Computed values

cubic CaMgLaAg in F-43m; DFT-PBEsol; density of electronic states g(E) within roughly 0.2 eV on either side of the Fermi level 0.800 states/eV per atom; mean magnitude of the group velocity on the Fermi surface 3.434 10⁵ m/s; Voigt–Reuss–Hill shear modulus 19.02 GPa; VRH Young's modulus 49.33 GPa; C11 57.67 GPa; C12 31.98 GPa
Fr2ZnF5 in P4/mmm; DFT-PBEsol; cell volume per atom 22.2 A^3/atom
InGeSb in P63mc; DFT-HSE06; calculated bandgap 0.00 eV
Sn5Ge2Si3 in Imm2; DFT-PBEsol; v_t (polycrystal) 2.351 km/s; Debye characteristic temperature from elastic data 258.9 K
monoclinic Cd₂Zn₂Se₃Te in C2; PBE0; calculated bandgap 2.33 eV
trigonal GaAl₃N₃As in P3m1, (0001) biaxial strain, ε_∥ = -2.4%, ε_⊥ = 0; DFT-HSE06 (remark: without LO-TO splitting); top zone-centre optical mode 758 cm^-1
cubic Sc₃WO in Pm-3m; DFT (LDA); frequency of the lowest Γ-point optical mode (negative values denote imaginary frequencies) 119.7 cm^-1
rhombohedral ordered Al₀.₅Ga₀.₅ in R-3m, at the lattice parameters of MgGa; DFT-r2SCAN (remark: doubtful); product of resistivity and electron mean free path along the c direction 6.368 10⁻¹⁶ Ω m²
HfNb3C4 in Pm-3m; DFT (LDA); calculated bandgap 0.00 eV
RhIr2Al3 in P4/mmm, on the lattice of RhNi2Al3; M06-SX; calculated bandgap 0.00 eV
C49-titanium disilicide, (100) biaxial strain, ε_∥ = +2%, ε_⊥ = 0; DFT-HSE06 (remark: without LO-TO splitting); top zone-centre optical mode 450 cm^-1
Na2LaScSeS3 in Pm; DFT-PBEsol; frequency of the lowest Γ-point optical mode (negative values denote imaginary frequencies) 65.82 cm^-1; mean electronic dielectric constant ε_∞ 6.062; directionally averaged long-wavelength refractive index 2.462
tetragonal RuRhPt₂ in P4/mmm; rSCAN; density of electronic states g(E) within roughly 0.2 eV on either side of the Fermi level 1.539 states/eV per atom; mean magnitude of the group velocity on the Fermi surface 3.543 10⁵ m/s
La2YTi in Pmmm; DFT-PBEsol; cell volume per atom 28.2 A^3/atom
monoclinic Cu₂MgSiSeSTe₂ in Cm; DFT-HSE06; E_form -0.56 eV atom⁻¹
monoclinic Pb₃Se₄ in C2/m; DFT-r2SCAN; calculated density 7.311 g cm⁻³; mean NN distance 2.907 Å; a-axis length 15.52 Å; lattice parameter b 4.192 Å; c lattice constant 7.238 Å; interaxial angle β in the conventional cell 115.2 degrees
TiCoPtCu in F-43m; EAM (force field); frequency of the lowest Γ-point optical mode (negative values denote imaginary frequencies) 145.8 cm^-1
tetragonal Pt₅Au in P4/mmm, biaxially strained by +2.4% in the (001) plane; DFT-r2SCAN; cell volume per atom 15.8 A^3/atom
triclinic Bi₃SbS₄Br₄ in P1; rVV10; frequency of the lowest Γ-point optical mode (negative values denote imaginary frequencies) 31.51 cm^-1
tetragonal IrNi₂GaB in P4/mmm; HSEsol; calculated bandgap 0.00 eV
HfCrC in P3m1; MACE-MPA-0 (machine-learned potential); frequency of the lowest Γ-point optical mode (negative values denote imaginary frequencies) 155.9 cm^-1
tetragonal CoIn₂Cu in P4/mmm; SevenNet-0 (machine-learned potential) (remark: not the ground state); C44 31.56 GPa; Poisson's ratio (Hill) 0.422; longitudinal sound velocity v_l (polycrystalline) 3.888 km/s; v_t (polycrystal) 1.425 km/s; Debye characteristic temperature from elastic data 190.4 K
Zr2AgCu in P4mm; DFT-PBEsol (remark: without LO-TO splitting); top zone-centre optical mode 219 cm^-1
Al3AsSb2 in I-4m2; optB86b-vdW; cell volume per atom 27.5 A^3/atom